[HSE06 on r²SCAN+rVV10 geometries] monoclinic (P21/c) Hf0.5Zr0.5O2 with Y on 6.25% of the cation sites and P on 6.25% of the cation sites, stress-free, one quasi-random Hf14Zr14Y2P2O64 cell (remark: not checked against measurements): calculated band gap Eg (counting any defect levels) = 5.3 eV
[r²SCAN+rVV10] rock-salt Al₀.₆₇Sc₀.₃₃N co-doped with 8.33 at.% Ca and 8.33 at.% Ti (cation basis), fully relaxed, single Al₂₄Sc₁₆Ti₄Ca₄N₄₈ SQS (remark: the same calculation in HSE06 missed its lab check): calculated band gap Eg (counting any defect levels) = 0.4 eV
[HSE06 on r²SCAN+rVV10 geometries] AbA–BcB stacking of bilayer MoSSe with its S-Mo-Se sheets in S-to-S contact, under +4% biaxial strain, stacking listed bottom to top, anions in uppercase (remark: not checked against measurements): calculated band gap Eg = 0.6 eV